When ruthenium on the indium site in bixbyite In2O3 [Ia-3] (charge +2, spin 3/2, on the In site with 6 O at a mean 2.18 Å, about S6 symmetry, nucleus: In with 6 O at 2.10 to 2.33 Å, 3.36 Å from the atom with the most spin, mean of 6 alike) is calculated with r²SCAN on HSE06 geometries (remark: the sign means little, as η is near 1), the NQCC of ¹¹⁵In is 166 MHz.
When interstitial Si in zinc-blende InP [F-43m] (charge +2, no free-carrier scattering, 1e20 defects/cm³) is calculated with PBEsol (partly with r²SCAN force constants) + T-matrix and Boltzmann transport (remark: the same calculation in r2SCAN missed its lab check on dopants that give free carriers; the defect's scattering is probably a little low), the lattice thermal conductivity at room temperature with a boundary scattering length of 20 nm is 3.08 W/(m·K), the lattice thermal conductivity at room temperature with a boundary scattering length of 100 nm is 6.12 W/(m·K) and the lattice thermal conductivity at room temperature with a boundary scattering length of 1000 nm is 12.5 W/(m·K).
We ran harmonic transition-state theory on r²SCAN+rVV10//rev-vdW-DF2 on the reaction CH3CH2CH2* → CH3CHCH2* + H* on Mo(321) (remark: the same calculation in rev-vdW-DF2 missed its lab check on barriers) and found that its log10(k_f/s⁻¹) at 200 °C is 12.3, its log10(k_f/s⁻¹) at 300 °C is 12.5, its log10(k_f/s⁻¹) at 400 °C is 12.6 and its log10 of the reverse rate constant in s⁻¹ at 300 °C, per site at unit coverages is 7.4.
We ran r²SCAN+rVV10//rev-vdW-DF2 on SiI2OCH(CH3)2 adsorbed on Si-terminated C54-TiSi2(111) (remark: the same calculation in rev-vdW-DF2 missed its lab check) and found that its ΔE_form against gas-phase CH4, H2O, SiH4, HI and H2 is -1.37 eV.
We ran HSE06-D3//r²SCAN+rVV10 on the F adatom on Cl-terminated Ge(111), each top Ge atom bearing one Cl (coverage 0.80 per nm²) (remark: not checked against measurements; the program warned about an electronic state; the gap nearly closes, so it's sensitive to the cell and method) and found that its adsorption energy, defined as E(adsorbate/surface) − E(surface) − E(free adsorbate) is -2.15 eV and its E_ads (vs. ½ F2) is -1.38 eV.
We ran RPBE ΔSCF on r²SCAN+rVV10 geometries on a Si atom (in H7NSi3; bonded to 2 H and N, and to 2 W of the surface; Si-N 1.82 Å, Si-surface W 2.53 to 2.65 Å) of reacted trisilylamine (split into H8NSi3 (on W) and H (on W)) on bare W(110) surface (coverage 0.88 per nm²) (remark: its lab check passed, but had no case like this; other products may be lower) and found that its Si 2p3/2 core-electron binding energy (CEBE) from E_F on a scale anchored to one measured line is 100.58 eV.
We ran B2GP-PLYP-D3(BJ)//ωB97X-D3(BJ) on the gas-phase dissociative electron attachment e⁻ + BH2(NEt2) → BH(NEt2)⁻ + H (remark: not checked against measurements) and found that its thermodynamic threshold energy at 0 K is 4.64 eV.
We ran LAK on r²SCAN geometries on an H atom (neighbours Zn at 1.72 Å (which has 4 O), Zn at 1.78 Å (4 O), In at 2.43 Å (5 O); nearest O at 2.49 and 2.52 Å) at interstitial H (charge 0; as H on metal; nearest metals Zn at 1.7 Å, Zn at 1.8 Å, In at 2.4 Å, Zn at 3.2 Å and In at 3.3 Å) in amorphous oxide of In and Zn in the atomic ratio 1:1 (remark: a learned potential made the glass; the structure isn't a minimum in HSE06; this form is never the stable one in HSE06) and found that its s-like net spin within the atom's PAW radius is 0.114 electrons.
We ran scalar-relativistic Hartree-Fock on an isolated neutral S–Sr atom pair (lowest electronic state found, relative to the separate atoms) (remark: not checked against measurements) and found that its interaction energy at a separation of 1.1 Å is 85.62 eV, its interaction energy at a separation of 1.2 Å is 57.61 eV, its interaction energy at a separation of 1.3 Å is 39.24 eV, its interaction energy at a separation of 1.4 Å is 26.96 eV, its interaction energy at a separation of 1.5 Å is 18.65 eV and its interaction energy at a separation of 1.6 Å is 12.88 eV.
When Zn+Zr co-substituted rocksalt AlN (cation-site fractions: 4.17% Zn, 4.17% Zr) (stress-free, one quasi-random Al44Zn2Zr2N48 cell) is calculated with r²SCAN+rVV10, the volume per cation is 17.01 Å3.
When the 180° domain wall on (11-20) in wurtzite BN (the armchair inversion boundary, at +2% biaxial strain across the polar axis) is calculated with r²SCAN+rVV10 (remark: not checked against measurements; small changes of the gap are unreliable), the theoretical electronic band gap (of a single domain, on the supercell's k-mesh) is 5.80 eV, the theoretical electronic band gap (with the walls, on the supercell's k-mesh) is 5.77 eV, the valence-band edge shift with respect to the single domain is -0.03 eV and the conduction band edge relative to a single domain's is -0.06 eV.
When the band of the O-H stretch of OH bonded to two Hf (one mode per cell) at the reacting site after the step O-H* + SiMe3(NMe2) → O-SiMe3* + HNMe2 on hydroxylated (-111)-oriented monoclinic HfO2 surface with 2.3 × 10¹⁴ terminal and 2.3 × 10¹⁴ bridging OH per cm² (1.3 nm² cell) is calculated with rev-vdW-DF2 (remark: the product may have lower forms), the average bond length for the stretching mode is 0.976 angstrom.
When the coincidence interface of C54 TiSi2(001) with Si-terminated 3C-SiC(111) (matched at 3:7 surface cells, rotated by 10.7°, SiC strained by 1.6% and 1%, with a the shortest axis and c the longest) is calculated with r²SCAN (remark: this method missed its lab check; an idealized interface; its electronic or magnetic state is unsure), the interfacial work of adhesion is 2.80 J m⁻² and the W_sep (each side retains its interfacial atoms) is 2.83 J m⁻².
We ran r²SCAN-D4//PBE0-D3(BJ) on the gas-phase reaction ZrCpCl3 → ZrCl3 + Cp (remark: not checked against measurements) and found that its reaction enthalpy for bond cleavage at 298 K is 395.2 kJ mol⁻¹.
We ran RPBE on rescaled r²SCAN geometries on a substrate-free layer, 0.77 nm thick, parallel to the (100) plane of NiSi (nickel silicide) [Pnma] (12 atomic layers, both faces Si-terminated and cut 0.87 Å above the next Ni layer, with 5.4 H atoms/nm² adsorbed in an ordered layer on the top face, 300 K, current along [001]) (remark: not checked against measurements) and found that its G_ball/W (ΔE_F = -0.2 eV) is 3.34 G₀/nm, its G_ball/W (ΔE_F = -0.1 eV) is 3.47 G₀/nm, its G_ball/W (ΔE_F = +0.1 eV) is 3.59 G₀/nm and its G_ball/W (ΔE_F = +0.2 eV) is 2.74 G₀/nm.
When the gas-phase reaction SH2 → SH + H is calculated with PBE0-D3(BJ), the S-H bond length to the leaving ligand in the reactant is 1.341 angstrom, the total Wiberg-Mayer bond order to the leaving ligand is 0.98, the relaxed force constant of the bond that breaks is 428 N/m, the net Bader charge on the leaving group in the reactant is -0.04 e and the D_e to unrelaxed fragments is 390 kJ mol⁻¹.